{"formula": "hexagonal AlN (layered, sheets fixed flat) with an average Sc cation-site occupancy of 50% and the dopants in successively filled adjacent layers perpendicular to c", "case": "stress-free, Al24Sc24N48 cell", "xc": "r²SCAN+rVV10", "remark": "not checked against measurements", "energy relative to the wurtzite phase [meV per formula unit]": -32.8}
{"formula": "zinc blende GaN with Sc on 33.3% of the cation sites", "case": "stress-free, one quasi-random Ga32Sc16N48 cell", "xc": "r²SCAN+rVV10", "remark": "not checked against measurements", "energy relative to the wurtzite phase [meV per formula unit]": 29.8}
{"formula": "Dy-doped rocksalt GaN with 33.3% of the cation sites substituted", "case": "stress-free, one quasi-random Ga32Dy16N48 cell", "xc": "HSE06 on r²SCAN+rVV10 geometries", "remark": "the same calculation in r2SCAN+rVV10 missed its lab check", "energy relative to the wurtzite phase [meV per formula unit]": 479.5}
{"formula": "zincblende AlN with 16.7% Yb cation substitution", "case": "stress-free, one quasi-random Al40Yb8N48 cell", "xc": "DFT (LDA)", "remark": "not checked against measurements", "energy relative to the wurtzite phase [meV per formula unit]": 75.0}
{"formula": "planar-constrained hexagonal h-GaN with 33.3% of the cations replaced by Mg and 16.7% by Ta", "case": "stress-free, one quasi-random Ga24Mg16Ta8N48 cell", "xc": "HSE06 on r²SCAN+rVV10 geometries", "remark": "not checked against measurements", "energy relative to the wurtzite phase [meV per formula unit]": 119.0}
{"formula": "hexagonal AlN (layered, sheets fixed flat) with an average Sc cation-site occupancy of 33.3% and the dopants in successively filled adjacent layers perpendicular to c", "case": "stress-free, Al32Sc16N48 cell", "xc": "DFT-PBEsol", "remark": "not checked against measurements", "energy relative to the wurtzite phase [meV per formula unit]": 36.0}
{"formula": "zincblende Al0.67Sc0.33N with 2.08% In cation substitution", "case": "stress-free, one quasi-random Al31Sc16InN48 cell", "xc": "DFT-PBEsol", "remark": "not checked against measurements", "energy relative to the wurtzite phase [meV per formula unit]": 95.3}
{"formula": "ZnO, layered hexagonal, buckling suppressed by constraint, Mg dopant on 66.7% of cation sites", "case": "stress-free, one quasi-random Mg32Zn16O48 cell", "xc": "DFT (r2SCAN)", "remark": "not checked against measurements", "energy relative to the wurtzite phase [meV per formula unit]": -21.3}
{"formula": "layered hexagonal (held flat) GaN with Mg on 8.33% of the cation sites and Nb on 4.17% of the cation sites", "case": "stress-free, one quasi-random Ga42Mg4Nb2N48 cell", "xc": "DFT (r2SCAN)", "remark": "not checked against measurements", "energy relative to the wurtzite phase [meV per formula unit]": 396.2}
{"formula": "Sc-doped rocksalt GaN with 50% of the cation sites substituted", "case": "stress-free, one quasi-random Ga24Sc24N48 cell", "xc": "r²SCAN+rVV10", "remark": "this method missed its lab check", "energy relative to the wurtzite phase [meV per formula unit]": 135.0}
{"formula": "B1-phase GaN with Mg occupying 33.3% and Nb occupying 16.7% of cation sites", "case": "stress-free, one quasi-random Ga24Mg16Nb8N48 cell", "xc": "DFT (r2SCAN)", "remark": "the same calculation in r2SCAN+rVV10 missed its lab check", "energy relative to the wurtzite phase [meV per formula unit]": 277.3}
{"formula": "AlN, layered hexagonal, buckling suppressed by constraint, Dy dopant on 16.7% of cation sites", "case": "stress-free, one quasi-random Al40Dy8N48 cell", "xc": "HSE06 on r²SCAN+rVV10 geometries", "remark": "not checked against measurements", "energy relative to the wurtzite phase [meV per formula unit]": 247.1}
{"formula": "B1-phase AlN with Mg occupying 25% and Mo occupying 8.33% of cation sites", "case": "stress-free, one quasi-random Al32Mg12Mo4N48 cell", "xc": "DFT-PBEsol", "remark": "the same calculation in r2SCAN+rVV10 missed its lab check", "energy relative to the wurtzite phase [meV per formula unit]": 12.7}
{"formula": "zincblende AlN with 16.7% Sc cation substitution", "case": "stress-free, one quasi-random Al40Sc8N48 cell", "xc": "DFT-PBEsol", "remark": "not checked against measurements", "energy relative to the wurtzite phase [meV per formula unit]": 44.5}
{"formula": "layered hexagonal (held flat) GaN with Zr on 12.5% of the cation sites and compensating vacancies on 4.17% of the cation sites", "case": "stress-free, one quasi-random Ga40Zr6N48 cell", "xc": "r²SCAN+rVV10", "remark": "not checked against measurements", "energy relative to the wurtzite phase [meV per formula unit]": 309.6}
{"formula": "rock salt GaN with Zn on 8.33% of the cation sites and Hf on 8.33% of the cation sites", "case": "stress-free, one quasi-random Ga40Zn4Hf4N48 cell", "xc": "DFT (LDA)", "remark": "the same calculation in r2SCAN+rVV10 missed its lab check", "energy relative to the wurtzite phase [meV per formula unit]": 677.8}
{"formula": "zincblende Al0.75Sc0.25N with 4.17% In cation substitution", "case": "stress-free, one quasi-random Al34Sc12In2N48 cell", "xc": "DFT-PBEsol", "remark": "not checked against measurements", "energy relative to the wurtzite phase [meV per formula unit]": 89.7}
{"formula": "halite-structured Al0.75Sc0.25N with a cation-site Zn occupancy of 12.5% and compensating nitrogen vacancies making up 4.17% of the N sublattice", "case": "stress-free, one quasi-random Al30Sc12Zn6N46 cell", "xc": "DFT (LDA)", "remark": "the same calculation in r2SCAN+rVV10 missed its lab check", "energy relative to the wurtzite phase [meV per formula unit]": 24.2}
{"formula": "layered hexagonal (held flat) Al0.75Sc0.25N with P on 8.33% of the anion sites", "case": "stress-free, one quasi-random Al36Sc12P4N44 cell", "xc": "DFT-PBEsol", "remark": "not checked against measurements", "energy relative to the wurtzite phase [meV per formula unit]": 172.5}
{"formula": "layered hexagonal (held flat) AlN with Zn on 4.17% of the cation sites and V on 2.08% of the cation sites", "case": "stress-free, one quasi-random Al45Zn2VN48 cell", "xc": "DFT (LDA)", "remark": "not checked against measurements", "energy relative to the wurtzite phase [meV per formula unit]": 173.3}
{"formula": "Lu-doped rocksalt GaN with 4.17% of the cation sites substituted", "case": "stress-free, one quasi-random Ga46Lu2N48 cell", "xc": "DFT (LDA)", "remark": "the same calculation in r2SCAN+rVV10 missed its lab check", "energy relative to the wurtzite phase [meV per formula unit]": 803.4}
{"formula": "zincblende Al0.83Sc0.17N with 12.5% La cation substitution", "case": "stress-free, one quasi-random Al34Sc8La6N48 cell", "xc": "HSE06 on r²SCAN+rVV10 geometries", "remark": "not checked against measurements", "energy relative to the wurtzite phase [meV per formula unit]": 76.8}
{"formula": "planar-constrained hexagonal h-GaN with 12.5% of the cations replaced by Zn and 4.17% by Mo", "case": "stress-free, one quasi-random Ga40Zn6Mo2N48 cell", "xc": "HSE06 on r²SCAN+rVV10 geometries", "remark": "not checked against measurements", "energy relative to the wurtzite phase [meV per formula unit]": 367.0}
{"formula": "ZB AlN containing 8.33% zinc and 8.33% zirconium (cation basis)", "case": "stress-free, one quasi-random Al40Zn4Zr4N48 cell", "xc": "DFT (r2SCAN)", "remark": "not checked against measurements", "energy relative to the wurtzite phase [meV per formula unit]": 39.6}